CrZrSe₃F (P3̄m1) by r2SCAN+rVV10 => theoretical bandgap energy 0.52 eV
SmAlSF₄ (P2₁/c) by r2SCAN+rVV10 => mass per unit volume 4.55 g/cm³, signed distance to the hull of all other phases (positive above) 73 meV per atom
YZnON (P3m1) by r2SCAN meta-GGA => bulk modulus 151 GPa
Y₂Zr₂O₇ (yttrium zirconate) (P1), (111) surface by r2SCAN meta-GGA (remark: may be polar) => surface energy 1.20 J m-2